First-principles data

supported Ag_4 cluster on bare α-Al$_2$O$_3$(0001), adsorbed without reacting with the surface; rev-vdW-DF2 (remark: the same calculation in r2SCAN+rVV10 missed its lab check; the flat form isn't level); energy of the heaped or upright form less the flat-lying form: 0.38 eV
rhodium cluster (n = 5) on a bare theta-phase TaN(0001) substrate with an tantalum-terminated surface, adsorbed without reacting with the surface; r²SCAN+rVV10 (remark: this method missed its lab check; a larger cell may hold a lower, longer shape; the program warned about an electronic state; the slab's magnetism may be an artefact); energy of the heaped or upright form less the flat-lying form: 4.02 eV
a 5-atom Pt cluster on Ru(0001), unreacted with the surface; DFT (PBEsol) (remark: the same calculation in r2SCAN+rVV10 missed its lab check; a larger cell may hold a lower, longer shape); energy of the heaped or upright form less the flat-lying form: 1.31 eV
5-atom Sn cluster supported on α-cristobalite SiO$_2$(101) with a single-silanol density of 4.9 nm⁻², adsorbed without reacting with the surface; r²SCAN+rVV10 (remark: this method missed its lab check; the flat form isn't level); energy of the heaped or upright form less the flat-lying form: -0.48 eV